DFT results

r²SCAN run on Au4In10Bi in P-1, neutral Bi-on-Au antisite (site 2 of 2), 30-atom cell finished: mean outward shift of the defect site's first shell of neighbours = 0.234 Å, largest shift of a host atom = 0.296 Å